Calculated properties

r2SCAN molecular dynamics gives one impact of a neutral 50 eV Ar atom on rearranged amorphous Si3N4 with F and NH (incident at 75° from the normal, on a line that passes 1.95 Å from F 0.4 Å below the top and 1.99 Å from H 0.7 Å above the top, slab at 0 K, depths below the host's highest atom, negative above it) (remark: one trajectory, not a mean; a learned potential made the glass) a potential energy gained by the system at time 0.8 fs of -0.01 eV, a potential energy gained by the system at time 5 fs of 0.03 eV, a potential energy gained by the system at time 9.2 fs of 0.07 eV, a potential energy gained by the system at time 13.4 fs of 0.08 eV, a potential energy gained by the system at time 17.6 fs of 0.03 eV and a potential energy gained by the system at time 21.8 fs of 0.00 eV.

DD-r2SCAN gives an Al–Zr defect pair (Al_Sc–Zr_Sc) in cubic scandium oxide (space group Ia-3) (lowest-energy configuration for each charge state) (remark: not checked against measurements) a relaxation volume for q = +1, E_F at the VBM of -6.8 Å^3, a ΔV_rel (q = +1, E_F = E_C) of -5.5 Å^3, a minimum dE_f/dε over defect orientations for biaxial tensile strain in the (001) plane, q = +1, E_F at the VBM of 89 meV/%, an upper bound over defect orientations of the formation energy change per unit tensile biaxial strain in the (001) plane, charge +1, Fermi level at VBM of 92 meV/%, a minimum ∂E_form/∂ε over orientations, uniaxial tension along [110] with lateral relaxation, charge state +1, Fermi level at E_v of 26 meV/% and a max ∂E_form/∂ε for [110] uniaxial stress, tension positive, maximum taken over orientations, charge state q = +1, ε_F = VBM of 42 meV/%.

dielectric-dependent r2SCAN hybrid on r2SCAN geometries predicts that substitutional Sb on the As site at the As core of a Lomer dislocation in GaAs (gallium arsenide) (space group F-43m) (Burgers vector 1/2⟨110⟩, line along ⟨110⟩, glide plane (001), core structure: 5/7 ring, one defect per 16.0 Å of line) (remark: the same calculation in r2SCAN missed its lab check in Si; the crystal between the cell's cores is strongly sheared) has an E_b to the dislocation (q = 0, E_b > 0 attractive) of 0.41 eV.

hybrid DFT (HSE06) gives Ag replacing Al (Ag_Al) in corundum (alumina) (charge +1, spin 1/2, about C1 symmetry, nucleus: O with 3 Al at 1.86 to 1.99 Å and 1 Ag at 1.96 Å, 1.96 Å from the atom with the most spin) a PAW-sphere p spin population of the atom of 0.020 electrons.

r2SCAN with a full core hole gives a hydroxyl's O at interstitial H (charge +1) in a-In–Ga–Zn–O with cation ratio In:Ga:Zn = 5:1:3 (remark: such values missed their lab check; a learned potential made the glass; some sites aren't minima in HSE06; some sites include a lasting rearrangement of the glass) a photon energy at which the O K-edge absorption cross-section rises to 0.25 Mb (mean of 25 sites, 1 eV broadening, calibrated on the experimental ZnO peak) of 533.28 eV, a lower end of the range of oxygen K-edge onsets across 25 sites (defined at 0.25 Mb, 1 eV spectral broadening, energy axis calibrated with the measured ZnO peak) of 532.39 eV, a 25-site maximum of the O K-shell photoabsorption threshold E_th (0.25 Mb crossing, 1 eV smearing, calibrated to the experimental ZnO peak position) of 533.97 eV, a 1σ dispersion in the onset position of the oxygen K absorption edge over 25 sites of 0.42 eV, a mean O K-edge onset energy of the 8 sites coordinated by 2 In and 1 Zn (at a cross section of 0.25 Mb, 1 eV broadening, aligned to the experimental ZnO peak) of 533.22 eV and a mean O K-edge absorption onset over the 7 sites bonded to 3 In (cross-section threshold 0.25 Mb, 1 eV broadening, calibrated to the measured ZnO peak) of 532.95 eV.

binary-encounter-Bethe (BEB) theory on G0W0 levels//ωB97X-D3(BJ) predicts that gaseous tBuI (name: tert-butyl iodide) (remark: this method missed its lab check) has a maximum total ionisation cross section by electron impact of 17.3 Å².

LAK on r2SCAN geometries gives an O atom (bonded to 3 Ga; 3.63 Å from the defect) at interstitial H (charge +1; as a hydroxyl; nearest metals Ga at 2.3 Å, Ga at 2.4 Å, Ga at 2.7 Å, Ga at 2.9 Å and Ga at 3.1 Å) in amorphous Ga-Zn oxide (Ga:Zn = 5:1) (remark: such values missed their lab check; a learned potential made the glass) an electric quadrupole coupling constant C_Q of the O-17 nucleus of 4.38 MHz.

PBEsol on rescaled r2SCAN geometries predicts that C trapped at a vacancy in Os (space group P63/mmc) (vacancies in equilibrium, under 1 bar each of CH4 and H2, if no compound forms) (remark: not checked against measurements) has a log10 of the equilibrium concentration of dissolved C in atoms per host atom at 100 °C of -71.0, a log10 of the equilibrium concentration of dissolved C in atoms per host atom at 400 °C of -36.6 and a log10 of the equilibrium concentration of dissolved C in atoms per host atom at 800 °C of -20.5.

RPBE on r2SCAN geometries predicts that Y solute in CoSi2 (cobalt disilicide) (space group Fm-3m) (element-rich limits at μ_i = μ_i(pure element) or where a vacancy formation energy reaches zero, other compounds neglected) (remark: the same calculation in r2SCAN missed its lab check; this route is in doubt) has a Co-rich equilibrium activation enthalpy of diffusion via V_Co, with its most stable site as the zero of energy of 5.42 eV and a Q (V_Co mechanism, equilibrium, Si-rich, from the most stable site) of 2.33 eV.

DD-r2SCAN gives Sn replacing Al (Sn_Al) in zinc-blende aluminum arsenide (lowest-energy configuration for each charge state) (remark: not checked against measurements) a diagonal component of the isotropic elastic dipole tensor, P_11 = P_22 = P_33 (charge state +1, E_F at VBM, positive for lattice expansion) of 4.6 eV.

optB88-vdW//rev-vdW-DF2 gives the surface reaction Rh(CH2CHCH2)3_ads → Rh(CH2CHCH2)2_ads + CH2CHCH2_ads on Rh(111) with an I precoverage of 3.8 × 10¹⁴ atoms/cm² (A = 1.57 nm²) (remark: this method puts whole depositions too far uphill) a ΔE of reaction with adsorbates at infinite separation of -1.86 eV.

HSE06 ΔSCF on r2SCAN geometries predicts that a Zn atom (neighbours O at 1.94, 1.98, 2.04 and 2.18 Å; nearest metal In at 3.04 Å; 2.11 Å from the defect) at an O vacancy (charge +2; the missing O was bonded to 2 In, 1 Ga and 1 Zn; nearest metals Ga at 1.6 Å, Zn at 2.1 Å, In at 2.6 Å, In at 2.8 Å and Zn at 3.4 Å) in amorphous In-Ga-Zn oxide (In:Ga:Zn = 2:1:2) (remark: not checked against measurements; a learned potential made the glass; without the cell's charged background, about 0.2 eV higher per unit of positive charge) has a Zn 2p core-level binding energy shift relative to the Zn average in the defect-free film of 0.46 eV.

hybrid DFT (HSE06) predicts that a Ga–Zr defect pair (Ga_Si–Zr_Si) in alpha-quartz silica (space group P3221) (charge 0, spin 1/2, about C1 symmetry, nucleus: O with 1 Ga at 1.93 Å and 1 Zr at 2.05 Å, with the most spin) (remark: HSE06, which gave the structure, may spread the hole too far) has an isotropic ¹⁷O hyperfine constant A_iso of -40.5 MHz, an anisotropic ¹⁷O hyperfine coupling constant b (A∥ = a + 2b) of -118 MHz, an e²qQ/h for ¹⁷O of -13.7 MHz, an electric field gradient asymmetry parameter of 0.21, a N↑ − N↓ in the atom's Voronoi cell of 0.804 electrons and a s-orbital spin population in the atom's PAW sphere of 0.011 electrons.

PBEsol ΔSCF on r2SCAN geometries gives Rh replacing Mg (Rh_Mg) in rock-salt magnesium oxide (charge +1, atom: Mg with 6 O at 2.07 to 2.15 Å, 4.2 Å from the defect) (remark: such values missed their lab check, which had only other elements; the frozen core may make Mg's shifts 10 to 20% too large) a Mg 2p core-level binding energy shift from the defect-free crystal of 0.42 eV.

rev-vdW-DF2 gives adsorbed H atom on the Si-terminated (112) surface of tetragonal WSi2 carrying 4.8 preadsorbed CH3 per nm² (A = 1.24 nm²) a Bader net charge Q_ads of -0.32 e, a Δφ on adsorption of -0.03 eV and a highest harmonic wavenumber of the adsorbate of 1874 cm⁻¹.

rev-vdW-DF2 gives the reaction Ir(C2H4)2(acac)* → Ir(CH3C(O)CHC(CH2)O)(C2H4)2* + H* on Ir(100) (acac: acetylacetonate) (remark: this method missed its lab check; it probably has a faster way to split) an energy barrier for the surface reaction from the adsorbed initial state of 0.58 eV and a transition-state energy relative to the gas-phase reactant of -3.01 eV.

r2SCAN molecular dynamics predicts that a recoil event initiated on the aluminum sublattice of AlSb (aluminum antimonide) (space group F-43m) (struck atom bonded to 4 Sb, 20.6 eV transferred, single event, 144 atoms per cell, 0 K, initial momentum along [-1 0.15 0.55], 46° off the direction to a bonded atom, Sb lying 5.0 Å downrange at a lateral offset of 1.2 Å) has a primary knock-on atom (PKA) kinetic energy E_k at a simulation time of 3.72 fs of 19.85 eV, a primary knock-on atom (PKA) kinetic energy E_k at a simulation time of 5.62 fs of 19.00 eV, a primary knock-on atom (PKA) kinetic energy E_k at a simulation time of 7.56 fs of 17.93 eV, a primary knock-on atom (PKA) kinetic energy E_k at a simulation time of 10.59 fs of 16.37 eV, a primary knock-on atom (PKA) kinetic energy E_k at a simulation time of 15.88 fs of 15.54 eV and a primary knock-on atom (PKA) kinetic energy E_k at a simulation time of 24.41 fs of 14.84 eV.

DFT (PBEsol) gives InN (indium nitride) (space group P63mc) (wurtzite-type, stretched along [2-1-10] with transverse and shear stresses relaxed to zero) a tensile Cauchy stress σ at a strain of 1% of 1.50 GPa, a tensile Cauchy stress σ at a strain of 2.5% of 3.68 GPa, a tensile Cauchy stress σ at a strain of 5% of 7.08 GPa, a tensile Cauchy stress σ at a strain of 7.5% of 10.2 GPa, a tensile Cauchy stress σ at a strain of 10% of 13.0 GPa and a tensile Cauchy stress σ at a strain of 12.5% of 15.5 GPa.

RPBE//rev-vdW-DF2 predicts that the reaction AlH(CH3)2(g) → 1/4 Al4C3(s) + H2(g) + 5/4 CH4(g) (remark: this method missed its lab check, putting depositions too far uphill) has a reaction energy from total electronic energies of -0.99 eV, a Gibbs reaction energy at 200 °C, all gases at 1 bar each of -1.39 eV, a Gibbs reaction energy at 300 °C, all gases at 1 bar each of -1.45 eV and a Gibbs reaction energy at 400 °C, all gases at 1 bar each of -1.52 eV.

r2SCAN+rVV10 gives the reaction La-O + HCl → La-Cl + H-O of one molecule with one La-O bond in LaAlO3 glass (for one 2.28 Å La–O bond chosen for its low-energy transition state, attacked La coordinated by 6 O, leaving O by 3 La, La–O–La angles 103° and 114° to that bond) (remark: a learned potential made the glass; other bonds change too; the molecule falls apart with no barrier; the attacked bond doesn't fully break) a ZPE correction to the reaction energy (from the gas-phase molecule and pristine glass) of 0.16 eV.

harmonic transition-state theory on RPBE//rev-vdW-DF2 predicts that the reaction Ru(chd)(CO)3* → Ru(CO)3* + chd* on Ru(10-15) precovered with 5.9 O per nm² (1.69 nm² cell, chd: 1,3-cyclohexadiene) (remark: the barrier may be far too high, as the path may not begin at the reactant's lowest pose; the layer rearranges into a higher form than its reference, and a lower one may exist; the search may have missed a lower arrangement of the layer; DFT didn't follow the whole path; may be too fast, as any rise to the separated fragments isn't counted) has a log10(reaction probability per collision from the gas) at 300 °C, site blocking by the layer ignored of -19.2.

r2SCAN+rVV10 gives the reaction O-H* + InCl3 → O-InCl2* + HCl (first ligand exchange) on hydroxylated bixbyite In2O3(111) with 3.4 bridging OH/nm² (surface supercell of 1.78 nm²) a ZPE(adsorbed state before reaction) − ZPE(separated reactants) of 0.04 eV and a ZPE correction to the reaction energy, separated reactants → separated products of -0.10 eV.

DFT (r2SCAN) predicts that interstitial Co in amorphous Al2SiO5 (charge +3 e, most stable site in each amorphous cell, cell-averaged) (remark: a learned potential made the glass; charge or spin leaves the guest in some cells) has a net atomic charge of Co from Bader analysis of 1.52 e and a N↑ − N↓ of 3 Bohr magnetons.

DFT (r2SCAN) gives an O atom (bonded to 3 In and 1 Zn; 2.99 Å from the defect) at an O vacancy holding one H (charge -1; as H on metal; the missing O was bonded to 3 In; nearest metals In at 1.8 Å, In at 2.0 Å, In at 3.0 Å, In at 3.5 Å and Zn at 3.5 Å) in amorphous oxide of In and Zn in the atomic ratio 2:1 (remark: not checked against measurements; a learned potential made the glass; it may ionize in a larger cell; metals trap two of the electrons, and in HSE06 such forms are almost never as stable as charge +1; includes a lasting rearrangement of the glass; without the cell's charged background, about 0.2 eV higher per unit of positive charge; with the core hole its sign may differ) an O 1s binding energy shift in the initial-state approximation, relative to the O mean in the pristine film of 0.23 eV and an initial-state O 1s core-level shift (CLS) from the same atom's binding energy in the pristine structure of 0.04 eV.

DFT (r2SCAN) gives diffusion of the pair of substitutional Fe and a vacancy on Ti sites along the Σ13 (510)[001] symmetric tilt grain boundary in rock-salt TiN (remark: not checked against measurements) a defect segregation energy, E_seg, from the TiN bulk to the boundary (negative for attraction) of -0.86 eV.

DFT (r2SCAN) gives an In atom (with a share of the trapped electrons; neighbours O at 2.15, 2.25, 2.37 and 2.55 Å; nearest metal In at 3.16 Å; 2.63 Å from the defect) at interstitial H (charge -1; as a hydroxyl; nearest metals In at 2.6 Å, Ga at 2.6 Å, In at 2.6 Å, In at 2.6 Å and Ga at 2.9 Å) in a-In–Ga–Zn–O with cation ratio In:Ga:Zn = 3:2:1 (remark: not checked against measurements; a learned potential made the glass; it may ionize in a larger cell; metals trap two of the electrons, and in HSE06 such forms are almost never as stable as charge +1; without the cell's charged background, about 0.2 eV higher per unit of positive charge; with the core hole its sign may differ) an In 1s binding energy shift in the initial-state approximation, relative to the In mean in the pristine film of 0.26 eV and an initial-state In 1s core-level shift (CLS) from the same atom's binding energy in the pristine structure of -0.18 eV.

DFT (r2SCAN) predicts that interstitial-type O defect near the boundary of non-crystalline La2O3 on non-crystalline SiO2 (on the amorphous SiO2 side of interface 2 at 4.8 Å, 1 O + 1 Si neighbours in the 0 state and 2 Si in the -2 state) (remark: one site in one model; one charge is only metastable; includes a wider rearrangement of the stack; the defect moves or rebonds away from this site; not converged with the cell's size; its depth differs with its charge; the same calculation in HSE06 missed its lab check) has a (0/-2) charge transition level above the VBM of amorphous La2O3 of -0.11 eV and a (-1/-2) charge transition level above the VBM of amorphous La2O3 of -1.08 eV.

rev-vdW-DF2 predicts that the dissociation of adsorbed SiH3Cl into adsorbed SiH3 and Cl on CO-precovered Ni/Si-terminated NiSi(111) (8.6 CO/nm²) (A = 1.16 nm²) (remark: not checked against measurements; the surface itself rearranges; the layer rearranges into a higher form than its reference, and a lower one may exist) has a ΔE of reaction with adsorbates at infinite separation of -0.41 eV.

ωB97X-D3(BJ) predicts that gaseous W((CH3)3CNH)((CH3)3CN)(N(CH3)2)2Cl has a permanent dipole moment of 4.21 D.

HISS predicts that Si on Ga's site near the interface of Al2O3 on GaN(0001) (0.9 Å into the GaN from interface 1, the Ga face, (0001), of GaN against Al2O3) (remark: one site in one model; shallow levels aren't counted) has a thermodynamically stable charge state for all Fermi levels in the GaN gap of 1 e.

G0W0@ωB97X-D3(BJ)//ωB97X-D3(BJ) gives gaseous CuF(dmap) (name: (1-dimethylamino-2-propoxo)fluorocopper) (remark: not checked against measurements) a binding energy of occupied level 31 counted down from the HOMO, degenerate levels counted once of 16.0 eV, a binding energy of occupied level 32 counted down from the HOMO, degenerate levels counted once of 16.0 eV, a binding energy of occupied level 33 counted down from the HOMO, degenerate levels counted once of 16.6 eV, a binding energy of occupied level 34 counted down from the HOMO, degenerate levels counted once of 16.7 eV, a binding energy of occupied level 35 counted down from the HOMO, degenerate levels counted once of 17.2 eV and a binding energy of occupied level 36 counted down from the HOMO, degenerate levels counted once of 17.4 eV.

RPBE//rev-vdW-DF2 gives on-surface decomposition of Al(N(CH3)2)2F* to Al(N(CH3)2)2* and F* on D0₂₃ ZrAl3(110) with Al termination an energy barrier for the surface reaction from the adsorbed initial state of 0.49 eV and a transition-state energy relative to the gas-phase reactant of -1.22 eV.